According to r2SCAN meta-GGA, an O vacancy with one H 2.4 Å away (charge 0; as H on metal; the missing O was bonded to 2 In and 1 Zn; the metals nearest to the vacant site are In at 1.8 Å, Zn at 1.8 Å, In at 2.4 Å, In at 3.1 Å and Zn at 3.7 Å) in amorphous In-Zn oxide (In:Zn = 1:2) (remark: not checked against measurements; a learned potential made the glass; this form is never the stable one in HSE06) has a standard deviation of the whole ESR pattern from In, Ga and H hyperfine splittings of 275.6 mT, a standard deviation of the whole ESR pattern from In, Ga and H hyperfine splittings (without the nucleus that adds most) of 7.6 mT and a participation ratio of the spin (as a share of a cell of about 160 atoms) of 0.061.
At the HSE06 on r2SCAN geometries level, an O vacancy holding one H (charge 0; with one electron trapped on metals) in low-density non-crystalline InGaZnO₄ (mass density 5.53 g/cm³) (remark: not checked against measurements; a learned potential made the glass; such forms are almost never the stable ones; most sites may ionize in a larger cell; some sites aren't minima in HSE06) shows a standard deviation of the whole ESR pattern from In, Ga and H hyperfine splittings (mean over 26 sites) of 443.3 mT, a standard deviation of the whole ESR pattern from In, Ga and H hyperfine splittings (lowest of 26 sites) of 58.0 mT, a standard deviation of the whole ESR pattern from In, Ga and H hyperfine splittings (highest of 26 sites) of 916.3 mT and a scatter (1σ) of the standard deviation of the whole ESR pattern from In, Ga and H hyperfine splittings (over 26 sites) of 230.4 mT.
According to r2SCAN meta-GGA, an O vacancy holding one H (charge 0; as H on metal; the missing O was bonded to 2 Ga and 1 Zn; nearest metals Ga at 1.7 Å, Zn at 2.0 Å, Ga at 2.9 Å, Zn at 3.0 Å and Zn at 3.3 Å) in gallium zinc oxide (amorphous, 1 Ga per 5 Zn) (remark: not checked against measurements; a learned potential made the glass; it may ionize in a larger cell; this form is never the stable one in HSE06) has a standard deviation of the whole ESR pattern from In, Ga and H hyperfine splittings of 1.9 mT, a standard deviation of the whole ESR pattern from In, Ga and H hyperfine splittings (without the nucleus that adds most) of 1.5 mT and a participation ratio of the spin (as a share of a cell of about 150 atoms) of 0.042.
According to LAK on r2SCAN geometries, interstitial H (charge 0; as unbonded H; nearest metals Zn at 2.4 Å, Ga at 2.6 Å, Ga at 2.7 Å, Ga at 2.7 Å and Ga at 2.8 Å) in amorphous Ga-Zn oxide (Ga:Zn = 5:1) (remark: not checked against measurements; a learned potential made the glass; this form is never the stable one in HSE06) has a standard deviation of the whole ESR pattern from In, Ga and H hyperfine splittings of 22.7 mT, a standard deviation of the whole ESR pattern from In, Ga and H hyperfine splittings (without the nucleus that adds most) of 3.0 mT and a participation ratio of the spin (as a share of a cell of about 170 atoms) of 0.018.
According to HSE06 on r2SCAN geometries, an O vacancy holding one H (charge 0; as H on metal; the missing O was bonded to 1 In, 1 Ga and 2 Zn; nearest metals Ga at 1.6 Å, In at 2.0 Å, Zn at 2.6 Å, Zn at 2.7 Å and Zn at 2.7 Å) in a-InGaZnO (In:Ga:Zn = 5:1:6) (remark: not checked against measurements; a learned potential made the glass; it may ionize in a larger cell; this form is never the stable one in HSE06) has a standard deviation of the whole ESR pattern from In, Ga and H hyperfine splittings of 195.7 mT, a standard deviation of the whole ESR pattern from In, Ga and H hyperfine splittings (without the nucleus that adds most) of 50.3 mT and a participation ratio of the spin (as a share of a cell of about 160 atoms) of 0.055.
At the r2SCAN meta-GGA level, an O vacancy with one H 3.1 Å away (charge 0; as H on metal; the missing O was bonded to 1 In and 2 Ga; the metals nearest to the vacant site are Ga at 1.9 Å, Ga at 2.2 Å, In at 2.2 Å, Ga at 2.6 Å and Ga at 3.5 Å) in amorphous In-Ga oxide (In:Ga = 1:1) (remark: not checked against measurements; a learned potential made the glass; it may ionize in a larger cell; this form is never the stable one in HSE06) shows a standard deviation of the whole ESR pattern from In, Ga and H hyperfine splittings of 95.4 mT, a standard deviation of the whole ESR pattern from In, Ga and H hyperfine splittings (without the nucleus that adds most) of 58.8 mT and a participation ratio of the spin (as a share of a cell of about 180 atoms) of 0.038.
According to r2SCAN meta-GGA, an O vacancy (charge +1) in gallium zinc oxide (amorphous, 2 Ga per 1 Zn) (remark: not checked against measurements; a learned potential made the glass; such forms are almost never the stable ones; some sites may ionize in a larger cell) has a standard deviation of the whole ESR pattern from In, Ga and H hyperfine splittings (mean over 33 sites) of 80.8 mT, a standard deviation of the whole ESR pattern from In, Ga and H hyperfine splittings (lowest of 33 sites) of 4.7 mT, a standard deviation of the whole ESR pattern from In, Ga and H hyperfine splittings (highest of 33 sites) of 134.1 mT and a scatter (1σ) of the standard deviation of the whole ESR pattern from In, Ga and H hyperfine splittings (over 33 sites) of 30.3 mT.